[r2SCAN] Cs3GaSn4 (space group Pmmn): density of electronic states at ε_F = 0.39 per eV per atom
[r2SCAN] TiCrAs (space group Pnma, No. 62): density of electronic states at ε_F = 0.24 per eV per atom